Calculated properties

- Au3MgZn2 (P4/mmm): DFT (r2SCAN) elastic constant (C11) 130 GPa, elastic constant (C12) 113 GPa, elastic constant (C13) 108 GPa, elastic constant (C33) 135 GPa, elastic constant (C44) 53.7 GPa, elastic constant (C66) 56.5 GPa
- NiRuCuSi (F-43m): DFT (r2SCAN) colour CIELAB (L*) 76, colour CIELAB (a*) 3, colour CIELAB (b*) 5, colour CIELAB (C*) 6
- AuCaScSe3 (P2_1/m): DFT (r2SCAN) states at the Fermi level 0.031 per eV per atom
- Ba3Al2Sn3 (Cmcm): DFT (r2SCAN) states at the Fermi level per eV per atom of its element (Ba 5d) 0.30, states at the Fermi level per eV per atom of its element (Al 3p) 0.13, states at the Fermi level per eV per atom of its element (Sn 5s) 0.020, states at the Fermi level per eV per atom of its element (Sn 5p) 0.21